1. (1 1 0)-oriented trirutile-type magnesium tantalate surface, 2 O termination above O, from the bulk band edges: DFT (r2SCAN) E<sub>vac</sub> − E<sub>CBM</sub> 4.45 eV
2. magnesium aluminum titanium oxide MgAl<sub>2</sub>TiO<sub>6</sub> [R3, No. 146], Sc<sub>Mg</sub> defect: r2SCAN with HSE06 band edges (remark: further charges may be stable) trap level E<sub>t</sub> − E<sub>v</sub> (0/+) 4.04 eV, donor ionization energy (0/+) 1.20 eV